First-principles data

Task: estimate the r2SCAN+rVV10 result for In4LiZr3 (space group P4/mmm, tetragonal).
Answer: formation energy -0.43 eV per atom

Q: What does r2SCAN meta-GGA give for barite-type barium chromate?
A: The formation energy is -2.58 eV per atom.
As measured, it has a formation enthalpy of -1446 kJ/mol, or -2.4978 eV/atom (298 K).

Task: estimate the HSE06 hybrid DFT result for ZnSc2S4 (space group Fd-3m).
Answer: formation energy -1.81 eV per atom

Task: estimate the r2SCAN meta-GGA result for CrRh5Ti6 (space group Cmmm, orthorhombic).
Answer: formation energy -0.70 eV per atom

Task: estimate the r2SCAN+rVV10 result for Bi4Te5Se (space group C2/m).
Answer: formation energy -0.21 eV per atom

Task: estimate the r2SCAN meta-GGA result for ZrNiIr (space group Imma).
Answer: formation energy -0.67 eV per atom

Task: estimate the r2SCAN meta-GGA result for P2PrRh5 (space group Immm, orthorhombic).
Answer: formation energy -0.91 eV per atom

Task: estimate the HSE06 hybrid DFT result for β-mercury peroxide.
Answer: formation energy 0.12 eV per atom

Q: What does HSE06+D3 give for arsenic triselenide (space group P21/c, monoclinic)?
A: The formation energy is -0.12 eV per atom.
Measurements on it find a formation enthalpy of -102.5 kJ/mol (monoclinic, 298.15 K).

Task: estimate the r2SCAN+rVV10 result for rock-salt SrS (space group Fm-3m).
Answer: formation energy -2.49 eV per atom
In the lab, it shows a formation enthalpy of -452.3 kJ/mol (298 K).

Q: What does r2SCAN+rVV10 give for LaY2TaO7 (space group Cmcm)?
A: The formation energy is -3.77 eV per atom.

Task: estimate the r2SCAN meta-GGA result for Fe3Pt (space group Fm-3m, cubic).
Answer: formation energy -0.18 eV per atom

Q: What does optB86b-vdW give for Bi4GeTe7 (space group P-3m1)?
A: The formation energy is -0.20 eV per atom.
Measurements on it find a formation enthalpy of -191 kJ/mol.

Task: estimate the r2SCAN meta-GGA result for Cu4GeS4 (space group P21/c, monoclinic).
Answer: formation energy -0.33 eV per atom

Q: What does r2SCAN meta-GGA give for NaHg12 (space group Im-3)?
A: The formation energy is -0.08 eV per atom.

Q: What does r2SCAN+U give for As2MnO6 (space group P-31m, trigonal)?
A: The formation energy is -1.64 eV per atom.

Task: estimate the GGA-PBEsol result for NaB6 (space group Pm-3m).
Answer: formation energy 0.02 eV per atom

Q: What does r2SCAN meta-GGA give for Fe6Ga6Y (space group Immm, orthorhombic)?
A: The formation energy is -0.28 eV per atom.

Task: estimate the r2SCAN+rVV10 result for NiAs-type nickel(II) telluride.
Answer: formation energy -0.17 eV per atom
Experiment gives NiTe (P63/mmc) a formation enthalpy of -38 kJ/mol (298 K).

Q: What does r2SCAN meta-GGA give for CoCuN2Sr2 (space group P42/mnm, tetragonal)?
A: The formation energy is -0.56 eV per atom.

Task: estimate the r2SCAN meta-GGA result for Cr3SiB4 (space group Pmmm).
Answer: formation energy -0.32 eV per atom

Q: What does r2SCAN meta-GGA give for GaAl2As3 (space group Cc)?
A: The formation energy is -0.56 eV per atom.

Q: What does r2SCAN meta-GGA give for Ge2Ti3 (space group P4/mbm, tetragonal)?
A: The formation energy is -0.70 eV per atom.

Task: estimate the r2SCAN+rVV10 result for AsMgPSn (space group I212121, orthorhombic).
Answer: formation energy -0.40 eV per atom